Simulation summary

CaLa<sub>2</sub>ZrO<sub>6</sub> (R3)
functional: derived from the RPA on formation and cohesion (on PBEsol's orbitals)
formation energy per O atom by the RPA: -5.88 eV